PBEsol with a finer k-mesh on r²SCAN+rVV10 geometries predicts that an MFM capacitor at V = 0 (film: Pca21 Hf0.5Zr0.5O2 (001), both electrodes: RuO2 (100) with O termination) (8 cation planes thick, ordered alloy, rutile RuO2 strained to fit the film, abrupt single-domain model, polarization counted from cubic fluorite, with 1/2 O added and 1/2 H added for each outermost cation at its top interface) (remark: not checked against measurements; an energy is sensitive to spin) has an energy difference between the polarities (polarized up minus down) of -0.82 J/m².